Formula  Space group  System  Method  Remark  Result
MoP  P-6m2  -  RPBE  not checked against measurements  spin-summed Fermi surface area 27.0 Å⁻²; v_F (Fermi-surface average) 6.53 ×10⁵ m/s; DOS at E_F 0.409 states/(eV atom)
Ir(111)-(2×2) with 0.25 ML of O in fcc sites  -  N atom (bonded to H, N and C; donating an H bond to O) of intact adsorbed benzotriazole, 0.98 nm⁻² coverage  r²SCAN ΔSCF on r²SCAN+rVV10 geometries  not checked against measurements  core-level N 1s binding-energy shift (relative to N bonded to H, C and N in gaseous benzotriazole, after adding the adsorbate-free surface's work function) -0.79 eV; initial-state part of the N 1s shift (relative to N bonded to H, C and N in gaseous benzotriazole, after adding the adsorbate-free surface's work function) 1.52 eV; final-state (screening) part of the N 1s shift (relative to N bonded to H, C and N in gaseous benzotriazole, after adding the adsorbate-free surface's work function) -2.31 eV
amorphous HfO2 between TiN(001) electrodes with 5.2 more O per nm²  -  O atom (bonded to 4 Hf at 2.19 to 2.32 Å; 3.4 Å from the defect's centre; 4.9 Å into the amorphous HfO2 from the electrode's outer plane) at N on O's site (2.1 Å into the amorphous HfO2 from the electrode's outer plane) in a stack  LAK ΔSCF on r²SCAN geometries  atoms' shifts narrowly missed their lab check; one small model of the interface; the stack has a lower, rebuilt form; the shift's zero is unsure by a few tenths of an eV  O 1s binding energy shift with respect to the average in defect-free amorphous HfO2 at 3–5.5 Å from the metal 0.03 eV
elementary step COH* → OH* + C* on Al-terminated θ-phase CuAl2(001)  -  -  RPBE//rev-vdW-DF2  not checked against measurements  reaction energy with each species adsorbed separately -1.45 eV
thermal ALD of Mo on Mo(110) from Mo(N(CH3)2)4, then CH3CH2I, then H2  -  doses: 10 Pa for 2 s then 100 Pa for 10 s then 100 Pa for 10 s, with 5 s purges  a mean-field microkinetic model on optB88-vdW//rev-vdW-DF2 (worse than guessing on published processes)  this model missed its lab check; the model has no sink for the precursor's carbon, so any that stays limits growth; saturation is unsure, as dense layers rebuild the surface; no growth of Mo, with solid C favoured; that may be false, as this functional puts deposition too far uphill  net areal density of Mo atoms added per cycle at 100 °C 0.00 atoms/nm²; net areal density of Mo atoms added per cycle at 200 °C 0.00 atoms/nm²; net areal density of Mo atoms added per cycle at 300 °C 0.00 atoms/nm²; net areal density of Mo atoms added per cycle at 400 °C 0.00 atoms/nm²
P21/c HfO2 with 6.25% of the cations replaced by In and 6.25% by Nb  -  zero stress, one Hf28In2Nb2O64 special quasirandom structure (SQS)  DFT-LDA  -  mean strain-clamped static permittivity, electronic plus ionic 18.3; smallest principal value of ε_r^S (static) 14.8; intermediate principal component of the static permittivity tensor (clamped) 19.2; greatest principal value of the static relative permittivity tensor at zero strain change 21.0
gaseous Mg(thd)⁺  -  singlet, cation of: (2,2,6,6-tetramethyl-3,5-heptanedionato)magnesium  ωB97X-D3(BJ)  -  Mg Hirshfeld charge 1.07 e; Hirshfeld charge on the 2,2,6,6-tetramethyl-3,5-heptanedionato ligand -0.07 e
HBr adsorbed on the W(110) surface  -  -  rev-vdW-DF2  -  nearest surface W distance from adsorbate Br 2.76 Å; Br–H bond length in the adsorbate 1.46 Å
gaseous MoOCl(OtBu)  -  name: (tert-butoxo)chlorooxomolybdenum  ωB97X-D3(BJ)  -  Hirshfeld atomic spin population of chlorine 0.11; spin population on t-BuO (Hirshfeld) 0.10
RuAl  Pm-3m  (301) surface, unreconstructed, vicinal to Al-ended (100), lowest-energy edge termination in PBEsol at midway chemical potentials, whose least coordinated atom is Al with 6 neighbours, with 0.5 more Al atoms per period than the crystal and its terraces would have  RPBE on rescaled PBEsol geometries  not checked against measurements  work function 3.71 eV
an O vacancy with added H near the interface of amorphous SiO2 on amorphous InGaZnO4  -  2.2 Å into the amorphous InGaZnO4 from interface 1  HSE06 hybrid DFT  one site in one model; the passivant doesn't stay bonded at the defect; its depth differs with its charge  net spin moment, q = +3 0.00 μB; nearest-neighbor distance of the H atom, to O, charge state +3 0.997 Å; Q(H) from IAO analysis, charge state +3 0.38 e
α-quartz silica  P3_221  C–Na complex (C_O–Na_i), net charge -1 e  r2SCAN meta-GGA  such values missed their lab check  initial-state shift in Si 2p core-electron binding energy (ΔCEBE) from its perfect-crystal value, for a single atom 0.7 Å from the defect center -1.74 eV; initial-state shift in O 1s core-electron binding energy (ΔCEBE) from its perfect-crystal value, for a single atom 1.2 Å from the defect center -1.01 eV; initial-state shift in O 1s core-electron binding energy (ΔCEBE) from its perfect-crystal value, for a single atom 1.5 Å from the defect center -1.02 eV; initial-state shift in O 1s core-electron binding energy (ΔCEBE) from its perfect-crystal value, for a single atom 1.9 Å from the defect center -1.36 eV; initial-state shift in O 1s core-electron binding energy (ΔCEBE) from its perfect-crystal value, for a single atom 2.9 Å from the defect center -3.89 eV; initial-state shift in O 1s core-electron binding energy (ΔCEBE) from its perfect-crystal value, for a single atom 3.2 Å from the defect center -0.31 eV